Q: What does r²SCAN give for 2H-Ag (remark: doubtful: it includes the strain energy of another functional's geometry)?
A: The energy relative to fcc is -1.71 meV/atom.

Task: estimate the MEAM (force field) result for hcp Pt [P63/mmc].
Answer: energy relative to fcc 22.32 meV/atom

Task: estimate the GFN1-xTB (tight binding) result for hexagonal close-packed Ir.
Answer: energy relative to fcc 65.96 meV/atom

Task: estimate the r²SCAN result for bcc Cu (remark: doubtful: it includes the strain energy of another functional's geometry).
Answer: energy relative to fcc 40.39 meV/atom

Task: estimate the PW91 result for dhcp Al (remark: doubtful: it includes the strain energy of another functional's geometry).
Answer: energy relative to fcc 13.64 meV/atom